DFT results

CH3CH2CH2* → CH3CH2CH* + H* on the Al-terminated Ni2Al3(10-11) surface; r2SCAN+rVV10//rev-vdW-DF2 (remark: the same calculation in rev-vdW-DF2 missed its lab check); activation barrier relative to the adsorbed reactant 1.48 eV
the reaction CF2CCHC(CF2)OH* → CF2CCHC(CF2)O* + H* on Al/Cu-terminated θ-CuAl2(101); r2SCAN+rVV10//rev-vdW-DF2 (remark: the same calculation in rev-vdW-DF2 missed its lab check); activation barrier relative to the adsorbed reactant 0.57 eV; TS energy vs. gas-phase reactant -2.15 eV
formation of cyclo[C(CC)CCCHCH]* and H* from cyclo[C(CC)CCHCHCH]* on the RuAl(110) facet with Al/Ru termination; optB88-vdW//rev-vdW-DF2 (remark: the same calculation in rev-vdW-DF2 missed its lab check); activation barrier relative to the adsorbed reactant 1.00 eV
the reaction SiHI3* → SiI3* + H* on Si-terminated hexagonal MoSi2(10-11); r2SCAN+rVV10//rev-vdW-DF2 (remark: the same calculation in rev-vdW-DF2 missed its lab check; the saddle is mainly another motion than the bond's breaking; further bonds break past the saddle); activation barrier relative to the adsorbed reactant 0.19 eV; TS energy vs. gas-phase reactant -0.52 eV
CH2C(CH)N(ads) → CH2CN(ads) + CH(ads) on η2-phase CuAl(001), Al/Cu-terminated, Miller indices referred to axes b < c < a; RPBE//rev-vdW-DF2 (remark: the surface itself rearranges); activation barrier relative to the adsorbed reactant 1.40 eV
reaction Ru(C2H5)Cp(CO)2* → Ru(C2H5)(CO)2* + (Cp)* on Ru(0001) precovered with 7.5 CO per nm², lateral cell area: 1.59 nm²; rev-vdW-DF2 (remark: this method missed its lab check on clean surfaces' barriers; DFT didn't follow the whole path); activation barrier relative to the adsorbed reactant 1.68 eV; TS energy vs. gas-phase reactant -0.81 eV
the reaction Al(N(CH3)2)Cl2* → AlCl2* + N(CH3)2* on Al-terminated NiAl(100); RPBE//rev-vdW-DF2; activation barrier relative to the adsorbed reactant 0.78 eV; TS energy vs. gas-phase reactant -1.08 eV
decomposition of CHC* to C2* and H* on the Sc/Si-terminated (010) surface of ScSi indexed with c < a < b; r2SCAN+rVV10//rev-vdW-DF2 (remark: the same calculation in rev-vdW-DF2 missed its lab check); activation barrier relative to the adsorbed reactant 0.86 eV
decomposition of adsorbed C6H6 to an adsorbed CCHCHCHCHCH ring and an adsorbed hydrogen atom on Rh(100); rev-vdW-DF2 (remark: this method missed its lab check); activation barrier relative to the adsorbed reactant 1.38 eV; TS energy vs. gas-phase reactant -1.53 eV
reaction Pt(CH3)3(Cp)* → Pt(CH2)(CH3)2(Cp)* + H* on Pt(111); optB88-vdW//rev-vdW-DF2 (remark: the same calculation in rev-vdW-DF2 missed its lab check); activation barrier relative to the adsorbed reactant 0.81 eV; TS energy vs. gas-phase reactant -0.47 eV
surface reaction N2H4* → NH2NH* + H* over Ir(111) at a Me-amd coverage of 2.5 per nm², 1.61 nm² cell, Me-amd: N,N'-dimethylacetamidinate; r2SCAN+rVV10//rev-vdW-DF2 (remark: the same calculation in rev-vdW-DF2 missed its lab check on clean surfaces' barriers); activation barrier relative to the adsorbed reactant 0.71 eV; Ea,rev (from separately adsorbed products) 1.04 eV
SiCl3N(CH3)2* dissociation into N(CH3)2* + SiCl3* on the silicon-terminated (210) surface of HfSi (b < c < a setting); r2SCAN+rVV10//rev-vdW-DF2 (remark: the same calculation in rev-vdW-DF2 missed its lab check; only an estimate, as no saddle converged; further bonds break past the saddle); activation barrier relative to the adsorbed reactant 0.14 eV; TS energy vs. gas-phase reactant -0.85 eV
reaction MoCp(CO)2(NO)* → MoCp(CO)2* + NO* on Mo(321) precovered with 10.8 H per nm², lateral cell area: 1.67 nm²; optB88-vdW//rev-vdW-DF2 (remark: the same calculation in rev-vdW-DF2 missed its lab check on clean surfaces' barriers; an adsorbed state may be short-lived; a lower path, on which other bonds change too, may exist); activation barrier relative to the adsorbed reactant 0.89 eV
reaction Zr(CH3)2(Cp)* → Zr(CH3)2* + (Cp)* on Al-terminated D023-ZrAl3(110); RPBE//rev-vdW-DF2 (remark: a much lower path may exist; DFT didn't follow the whole path); activation barrier relative to the adsorbed reactant 1.81 eV
the reaction Hf(NH3)Br3* → Hf(HBr)(NH2)Br2* on Hf/N-terminated HfN(100); r2SCAN+rVV10//rev-vdW-DF2 (remark: the same calculation in rev-vdW-DF2 missed its lab check); activation barrier relative to the adsorbed reactant 1.73 eV
the reaction SiBrCl* → SiBr* + Cl* on Si-terminated ZrSi2(021) (axes c < a < b); optB88-vdW//rev-vdW-DF2 (remark: the same calculation in rev-vdW-DF2 missed its lab check; the saddle is mainly another motion than the bond's breaking); activation barrier relative to the adsorbed reactant 0.26 eV
cyclo[CH(SiI2)CHCHCHCH]* + * → cyclo[CH(SiI)CHCHCHCH]* + I* on Si/Ti-terminated TiSi2(131) in the C54 structure, Miller indices referred to axes with a < b < c; RPBE//rev-vdW-DF2; activation barrier relative to the adsorbed reactant 0.30 eV
the reaction SiHCl3* → SiHCl2* + Cl* on Ni/Si-terminated NiSi(111) precovered with 2.6 PF3 per nm², 1.16 nm² cell; RPBE//rev-vdW-DF2 (remark: the layer rearranges into a higher form than its reference, and a lower one may exist; the saddle is mainly another motion than the bond's breaking; the reactant is unbound in this method, so this means little); activation barrier relative to the adsorbed reactant 1.34 eV
reaction CoCp(CO)2* → Co(CO)2* + (Cp)* on Co/Si-terminated CoSi(100) precovered with 5.1 CH3 per nm², lateral cell area: 1.56 nm²; optB88-vdW//rev-vdW-DF2 (remark: the same calculation in rev-vdW-DF2 missed its lab check on clean surfaces' barriers; DFT didn't follow the whole path); activation barrier relative to the adsorbed reactant 1.25 eV; TS energy vs. gas-phase reactant -0.75 eV
reaction RhCl(CO)2* → RhCl(CO)* + CO* on Si-terminated MnP-type RhSi(011) (axes b < a < c) precovered with 20.2 Rh per nm², lateral cell area: 1.58 nm²; RPBE//rev-vdW-DF2 (remark: the surface itself rearranges; an adsorbed state may be short-lived; it may split as it lands); activation barrier relative to the adsorbed reactant 0.13 eV
surface Al(CH3)2Cl splitting into Al(CH3)Cl and CH3, all adsorbed, on Al/Sc-terminated Al3Sc(111) precovered with 7.7 Br per nm², lateral cell area: 1.16 nm²; RPBE//rev-vdW-DF2 (remark: the reactant is unbound in this method, so this means little); activation barrier relative to the adsorbed reactant 2.95 eV
the reaction CH2CCHC* → CH2CCC* + H* on Co/Si-terminated CoSi2(110); rev-vdW-DF2 (remark: this method missed its lab check); activation barrier relative to the adsorbed reactant 1.02 eV
SiCl3OH* dissociation into SiCl2OH* and Cl* on Si-terminated Mo3Si(110) with 11.8 preadsorbed O atoms per nm², lateral cell area: 1.35 nm²; rev-vdW-DF2 (remark: this method missed its lab check on clean surfaces' barriers; the surface itself rearranges; it may split as it lands; the layer has a lower arrangement that the search missed); activation barrier relative to the adsorbed reactant 1.26 eV
elementary step AlH(CH3)2* → Al(CH3)2* + H* on CoAl(110) (Al/Co termination, Cl precoverage 6.6 nm⁻²), lateral cell area: 0.91 nm²; optB88-vdW//rev-vdW-DF2 (remark: the same calculation in rev-vdW-DF2 missed its lab check on clean surfaces' barriers); activation barrier relative to the adsorbed reactant 0.24 eV; Ea,rev (from separately adsorbed products) 0.55 eV; TS energy vs. gas-phase reactant -1.75 eV